DFT results

At the rev-vdW-DF2 level, the band of the symmetric Si-C stretch of CH3 bonded to Ru and Si (one mode per cell) at the reacting site after the step SiHMe3 → SiMe3* + H* on clean Ru(0001) surface (1.0 nm² surface cell) (remark: not checked against measurements; the product may have lower forms) shows an IR intensity per cell with the field normal to the surface of 0.5 km/mol.
At the DFT (PBEsol) level, the band of the antisymmetric Si-O stretch of O bonded to Mg and two Si (mixed with the bend of OH bonded to Si; 2 modes per cell) at the reacting site before the step Mg-O-H* + HfCl4 → Mg-O-HfCl3* + HCl (earlier: MgCp2 binds at O-H and loses Cp as CpH, then H2O replaces the grafted group's Cp with OH, releasing CpH) on hydroxylated (101) face of α-cristobalite SiO2 with 4.9 OH nm⁻² present as single silanols (1.6 nm² surface cell) (remark: not checked against measurements; other bonds also changed, which the equation doesn't show) shows an IR intensity per cell with the field normal to the surface of 35 km/mol.
According to r²SCAN+rVV10, the band of the skeletal bend at CH bonded to two C (the higher in wavenumber of 2 such; one mode per cell) at the reacting site after the step Si-H* + CoCp2 → Si-C5H5* + CoH(C5H5) on hydrogen-terminated silicon (100)-(2×1) with one hydrogen atom at each end of every dimer (1.2 nm² surface cell) (remark: not checked against measurements; the product may have lower forms) has an IR intensity per cell with the field normal to the surface of 0.2 km/mol.
According to DFT (PBEsol), the band of the rock of NH2 bonded to Si (5 modes per cell) at the reacting site before the step N-H* + Hf(NMe2)4 → N-Hf(NMe2)3* + HNMe2 on β-Si3N4(0001) with 6.0 NH2 and 6.0 NH per nm² (1.5 nm² cell) (remark: not checked against measurements; rough, from few k-points) has an IR intensity per cell summed over both in-plane directions of 720 km/mol.
According to r²SCAN+rVV10, the band of the bend of OH bonded to Ga and In (the lower in wavenumber of 2 such; one mode per cell) at the reacting site before the step O-H* + O-MoO2Cl* → (O)2MoO2* + HCl (earlier: MoO2Cl2 binds at O-H and loses Cl as HCl) on amorphous InGaZnO4 with a surface OH density of 6.9 nm⁻² (1.2 nm² surface cell) (remark: not checked against measurements; one small patch, and a learned potential made the glass) has an IR intensity per cell with the field normal to the surface of 3.4 km/mol.